## NiCu₅ in Cmmm
HISS results
average DOS within approximately ±0.2 eV of the Fermi level: 0.218 states/eV per atom

## PuCoC₂ in Amm2, (001) biaxial strain, ε = +0.75%
DFT (PBEsol) results
maximum first-shell bond length around plutonium: 2.957 Å
εzz (z normal to the (001) plane): -0.672 %

## MnPt₂Pd₈ in C2/m, collinear AFM, moments changing sign from one (001) plane to the next
DFT (PBEsol) results
theoretical density: 13.48 g/cm^3
mean nearest-neighbour distance: 2.706 Å

## Au₃CuIn₂ in P3m1
BEEF-vdW results
remark: doubtful: it includes the strain energy of another functional's geometry
heat of formation: 0.07 eV per atom

## Co5Ni in Cmmm
DFT (PBEsol) results
magnetic moment per atom: 1.44 μB per atom

## Co₅Te₈ in C2/m
DFT (PBEsol) results
theoretical density: 8.287 g/cm^3
mean nearest-neighbour distance: 2.537 Å
unit-cell parameter a: 10.52 Å
lattice constant b: 7.606 Å
unit-cell edge length c: 8.418 Å
β angle of the conventional unit cell: 128.5 °

## Ta3Co5 in Cmmm, -1.2% uniaxial strain along [010]
r2SCAN meta-GGA results
unit-cell parameter a: 6.891 Å
lattice constant b: 7.702 Å
unit-cell edge length c: 3.878 Å
theoretical density: 13.51 g/cm^3
mean nearest-neighbour distance: 2.514 Å
minimum first-shell distance around Co: 2.479 Å

## C₅H₄N₂Se₂ in P2₁/m, (010) biaxial strain, ε = -1%
r²SCAN+D3(BJ) results
elastic strain energy: 0.491 meV/atom
mean in-plane normal stress in the tension-positive convention: -0.695 GPa

## NaHgSe in C2/m, [001] axis strained uniaxially by +2%
MACE-MPA-0 (machine-learned potential) results
remark: doubtful: it relaxed to a cell whose proportions differ from the given one's by over 8%
elastic strain energy: 0.025 meV/atom
longitudinal stress in uniaxial tension (+) or compression (−): 0.047 GPa

## YTiTa₂O₈ in I4̄
MACE-MPA-0 (machine-learned potential) results
frequency of the lowest Γ-point optical mode (negative values denote imaginary frequencies): -40.24 cm⁻¹

## Mg₂ZnO₃ in I4/mmm, (100) biaxial strain, ε = +0.5%
DFT (PBEsol) results
remark: doubtful
mh* (harmonic average over directions): 0.837 mₑ

## InAl₂ in P3̄m1, (0001) biaxial strain, ε = -2%
PET-MAD-S 1.6 (machine-learned potential) results
volume per atom: 18.9 Å^3/atom